Simulation summary

InGa2AlAs4 (P-4m2) was studied in HSEsol, where its calculated largest energy gap near the Fermi level equals 1.202 eV and its calculated ε(lowest unoccupied) − ε(highest occupied) equals 1.202 eV.

A (001) slab of beta-SnF2 (P212121) (12.3 Å film) was studied in PBEsol, where its IP equals 5.70 eV.